DFT results

cubic CdTe, Os-for-Cd substitution (Os_Cd), charge +2, atom: Cd with 4 Te at 2.81 to 2.98 Å, 4.6 Å from the defect
functional: HSE06 ΔSCF on r2SCAN geometries
remark: such values missed their lab check, which had only other elements
core-level Cd 3d binding-energy shift (relative to the perfect crystal): 0.53 eV